compound & case & method & remark & result \\
\hline
clean (111) facet of Cu$_{2}$O & ordered monolayer of the phosphonic acid C6H6F9O3P (R-PO(OH)2 → RPO3H* + H*, R = 1H,1H,2H,2H-perfluorohexyl, H* on a surface anion), grafting density 3.23 molecules/nm², 1 per simulation cell & r2SCAN+rVV10 on rev-vdW-DF2 geometries & not checked against measurements; a non-stoichiometric surface may be more stable; includes a rearrangement of the surface & energy of reaction per attached molecule starting from the unfunctionalised substrate and the gas (negative if downhill) -2.90 eV \\
amorphous form of InGaZnO$_{4}$ & Zn atom (bonded to 3 O and 1 H; to 4 O without the defect; 1.99 Å from the defect) at an O vacancy holding one H (charge +1; as H on metal; the missing O was bonded to 1 In and 3 Zn; nearest metals Zn at 1.8 Å, Zn at 2.0 Å, In at 2.2 Å, Zn at 2.6 Å and Ga at 3.3 Å) & LAK on r2SCAN geometries & such values missed their lab check; a learned potential made the glass & ⁶⁷Zn quadrupole coupling constant (C_Q) 36.5 MHz \\
hydroxylated monoclinic ZrO2(-111), with 4.5 bridging OH per nm² & reaction O-H* + MoO2Cl2 → O-MoO2Cl* + HCl at a full inhibitor layer of bis(dimethylamino)dimethylsilane (bound by SiMe2(NMe2)2 + H* → SiC4H12N* + C2H7N; 2.3 per nm²), less one molecule per cell,, 1.33 nm² cell, gas at 10 Pa & transition-state theory on optB88-vdW//r2SCAN+rVV10 & not checked against measurements; with estimated vibrations & E$_{a}$,des of the gaseous product at 400 °C (Arrhenius) 0.36 eV; decadic logarithm of the rate constant for release of the gaseous product from the surface in s⁻¹ at 400 °C 12.5 \\
baddeleyite-type HfO$_{2}$ & F–Al defect pair (F$_{\mathrm{i}}$–Al$_{\mathrm{Hf}}$), charge -1, spin 1/2, about C1 symmetry, nucleus: Hf with 8 O at 2.04 to 2.33 Å, 2.22 Å from the atom with the most spin & r2SCAN on HSE06 geometries & this charge is never the stable one; the isotropic part lacks core polarization & Hf-177 isotropic HFCC -20.6 MHz; b(¹⁷⁷Hf) in A∥ = a + 2b -0.55 MHz \\